* monoclinic La₂AuCu (No. 6): PET-OMat-S (machine-learned potential) formation energy -0.50 eV per atom